Q³ α-cristobalite SiO₂(101) surface (4.9 SiOH nm⁻²), band of the bend of OH bonded to La and Si (mixed with the Si-O stretch of OH bonded to La and Si; the 2nd highest in wavenumber of 3 such; one mode per cell) at the reacting site after the step La-O-H* + HfCl4 → La-O-HfCl3* + HCl (earlier: LaCp3 binds at O-H and loses Cp as CpH, then H2O replaces the grafted group's Cp with OH, releasing CpH (twice)), A_cell = 1.6 nm²
functional: r2SCAN+rVV10
remark: the product may have lower forms
fraction of the band's vibrational character from the assigned motion: 54 %